First-principles data

gas-phase reaction BCl3 + N2H4 → BCl2NHNH2 + HCl
functional: CCSD(T)//ωB97X-D3(BJ)
molar reaction enthalpy ΔrH at T = 298 K: -63.6 kJ/mol

gas-phase oxidative addition RhCp(CO) + CH4 → RhH(CH3)Cp(CO)
functional: PBE0-D3(BJ)//ωB97X-D3(BJ)
remark: the same calculation in ωB97M-V missed its lab check on transition metals' reaction enthalpies
molar reaction enthalpy ΔrH at T = 298 K: -72.5 kJ/mol

the gas-phase reaction SiF2(CH3)2 → SiF2(CH2)(CH3) + H
functional: optB88-vdW//PBE0-D3(BJ)
remark: not checked against measurements
enthalpy change for the reaction at 298 K: 422.6 kJ/mol

the gas-phase oxidative addition Ru(dmbd)(CO)2 + HI → RuH(dmbd)I(CO)2, dmbd: 2,3-dimethylbutadiene
functional: ωB97M-V//ωB97X-D3(BJ)
remark: this method missed its lab check on transition metals' reaction enthalpies; a species has a lower, rearranged form; the path may end in a higher isomer of the product
molar reaction enthalpy ΔrH at T = 298 K: -154.8 kJ/mol
ΔG_rxn (100 °C, 1 bar): -93.4 kJ/mol
ΔG_rxn (200 °C, 1 bar): -76.7 kJ/mol
ΔG_rxn (300 °C, 1 bar): -60.1 kJ/mol
ΔG_rxn (400 °C, 1 bar): -43.6 kJ/mol